Simulation summary

a-SiC:H (42 at.% H, Si$_{40}$C$_{44}$H$_{60}$), reaction Si-C + H2S → Si-SH + H-C of one molecule with one Si-C bond, one representative 1.88 Å Si–C bond, attacked Si bonded to 4 C, leaving C bonded to 2 H and 2 Si at 107°, 108° and 111° to the bond, product state; r2SCAN+rVV10 (remark: the glass is a bond-switching model); Bader charge of the attacked Si 2.67 e; Bader charge of the leaving C -0.72 e; Bader charge of the molecule's S -0.60 e; Bader charge of the transferred H 0.00 e